Simulation summary

At the DFT-r2SCAN level, tetragonal YZr2Ti2 (space group P4/mbm) shows a volume per atom of 22.9 Å³ per atom.
At the DFT-r2SCAN level, η-carbide W3Co3C shows a partial DOS of W 5d states at EF per eV and W atom of 0.68, a partial DOS of Co 3d states at EF per eV and Co atom of 0.91 and a partial DOS of C 2p states at EF per eV and C atom of 0.18.
At the r²SCAN with spin–orbit coupling level, NaRa4B3N6 (space group Im-3m) shows a bandgap (r2SCAN, SOC included) of 1.73 eV.
According to r²SCAN+U shifted to the HSE06 gap, monoclinic LaCuMgFeO6 (space group Pc) has a RI (long-wavelength limit) of 3.17, an ε_inf of 10.1, an index of refraction n for 589 nm light of 3.41, a birefringence in the long-wavelength limit of 0.333, a 589 nm birefringence of 1.373 and a direct absorption onset at α = 1 μm⁻¹ of 1.12 eV.